{"compound": "Zn5S4Se", "space_group": "No. 160", "method": "PBE0+D3(BJ)", "calculated smallest direct gap [eV]": 3.256}
{"compound": "Pb2Sn4SSe5", "space_group": "No. 8", "method": "HSE06@PBE", "remark": "doubtful: the step to a band edge, which was taken from another method's bands, may not hold here", "calculated smallest direct gap [eV]": 0.277}